Simulation summary

bare Rh(111), ordered monolayer of the phosphonic acid C4H11O3P (R-PO(OH)2 → RPO3H* + ½ H2, R = butyl), 3.22 molecules per nm², 1 per cell
functional: optB88-vdW on rev-vdW-DF2 geometries
remark: not checked against measurements; noisy by about 0.05 eV
bare-substrate work function: 5.46 eV

bare (0001)-oriented titanium surface, ordered monolayer of the amine C18H39N (R-NH2 → RNH2*, R = octadecyl), 3.85 molecules per nm², 2 per cell
functional: rev-vdW-DF2
remark: not checked against measurements; r2SCAN+rVV10's magnetism here may be an artefact
bare-substrate work function: 4.58 eV

β-Mo₂N, clean (001) surface, ordered monolayer of the amine C4H11N (R-NH2 → RNH2*, R = butyl), 3.69 molecules per nm², 2 per cell
functional: rev-vdW-DF2
remark: not checked against measurements; r2SCAN+rVV10's magnetism here may be an artefact
bare-substrate work function: 4.14 eV

bare (110)-oriented copper surface, ordered monolayer of the phosphonic acid C6H7O3P (R-PO(OH)2 → RPO3H* + ½ H2, R = phenyl), 3.19 molecules per nm², 2 per cell
functional: rev-vdW-DF2
remark: not checked against measurements
bare-substrate work function: 4.72 eV